β-Ga2O3 (C2/m) with Al on 2.5% of the Ga sites (9.5×10²⁰ cm⁻³), periodic array of neutral dopants, site beside 6 O, at the undoped r2SCAN lattice, site symmetry m, no spin-orbit coupling; LAK on r2SCAN geometries (remark: not checked against measurements); theoretical intrinsic band gap of the host material: 3.245 eV
heavily boron-doped 4H-SiC (P6_3mc) with 1.56% silicon-site substitution (7.6×10²⁰ cm⁻³), neutral dopant in a periodic supercell, hexagonal site with 4 C neighbors, undoped r2SCAN lattice parameters, 3m site symmetry, without SOC; HSE06 on r2SCAN geometries (remark: not checked against measurements); theoretical intrinsic band gap of the host material: 3.136 eV